DFT results

compound & functional & Ru height above the topmost atoms of the clean surface [Å] & off-site relaxation distance of ruthenium [Å] & distance between Ru and the closest Al atom [Å] & distance between Ru and the closest Ni atom [Å] & Bader charge of the ruthenium atom [e] & maximal displacement magnitude among host atoms [Å] \\
\hline
single Ru-for-Ni substitution 1.4 Å under the terminating Al plane of NiAl(100) & rev-vdW-DF2 & -1.18 & 0.18 & 2.47 & 2.87 & -2.79 & 0.12 \\